Task: estimate the PBEsol result for monoclinic Hf₂Zr₂N₃ (C2/m).
Answer: ΔHf -1.69 eV/atom

Task: estimate the r2SCAN, against HSE06's band edges result for a substitutional As impurity at the S site (As_{S}) in monoclinic Tm₂S₃ (P2₁/m) (remark: 4f levels left out).
Answer: donor depth below Ec 0.85 eV, acceptor charge transition level referenced to the VBM 1.19 eV and deepest defect level measured from the nearest band edge 0.85 eV